Computed values

When HgSnBi2 (Fm-3m) is calculated with r2SCAN, the N(E) within ~0.2 eV of EF is 0.638 states/eV per atom and the average vF is 8.566 10⁵ m/s.